Calculated properties

1. TiCoAl [Cmcm], (001) surface, 4.0 Å film: optB86b-vdW (remark: doubtful: it includes the strain energy of another functional's geometry) E_surf 2.20 J/m^2
2. LaRuCo2 [R3m], (11-20) surface, 4.1 Å film: hybrid DFT (HSE06) (remark: doubtful: it includes the strain energy of another functional's geometry) E_surf 1.40 J/m^2
3. (100) orthorhombic InGaBSb3 surface [#44], 4.1 Å film: PET-MAD-S 1.6 (machine-learned potential) E_surf 0.46 J/m^2
4. (001) α-magnesium sesquicarbide surface, 7.4 Å film: HISS (remark: doubtful: it includes the strain energy of another functional's geometry) E_surf 1.11 J/m^2
5. (110) tetragonal LaTa2Ru3 surface [#123], 4.4 Å film: HSEsol+SOC (remark: doubtful: it includes the strain energy of another functional's geometry) E_surf 2.16 J/m^2
6. (100) orthorhombic In4GaP4As surface [#44], 8.2 Å film: r2SCAN+D3(BJ) E_surf 0.82 J/m^2
7. (110) orthorhombic BaPdS2 surface [#63], 11.3 Å film: HSEsol (remark: doubtful: it includes the strain energy of another functional's geometry) E_surf 0.39 J/m^2
8. (110) tetragonal Ir3ZnGa2 surface [#123], 4.3 Å film: DFT-PBEsol E_surf 2.06 J/m^2
9. (101) tetragonal Hf4FeSi surface [#124], 6.1 Å film: hybrid DFT (HSE06) (remark: doubtful: it includes the strain energy of another functional's geometry) E_surf 2.06 J/m^2
10. (11-20) rhombohedral InGa4As2Sb3 surface [#160], 6.4 Å film: DFT (LDA) (remark: doubtful: it includes the strain energy of another functional's geometry) E_surf 0.67 J/m^2
11. (101) tetragonal Mn2Co4Ga2C surface [#139], 12.6 Å film: DFT (r2SCAN) (remark: doubtful) E_surf 1.97 J/m^2
12. BaIr2Sn2 [Fddd], (010) surface, 8.6 Å film: hybrid DFT (HSE06) (remark: doubtful: it includes the strain energy of another functional's geometry) E_surf 1.05 J/m^2
13. LuYO4 [Cm], (010) surface, 5.4 Å film: MACE-MPA-0 (machine-learned potential) E_surf 1.28 J/m^2
14. (100) tetragonal Ba4Sr4Ca5 surface [#87], 14.8 Å film: DFT-PBEsol E_surf 0.41 J/m^2
15. Sr5Se4Te [I4/m], (001) surface, 12.6 Å film: hybrid DFT (HSE06) E_surf 0.33 J/m^2
16. (100) monoclinic Ag7Cu2 surface [#12], 8.6 Å film: hybrid DFT (HSE06) (remark: doubtful: it includes the strain energy of another functional's geometry) E_surf 1.04 J/m^2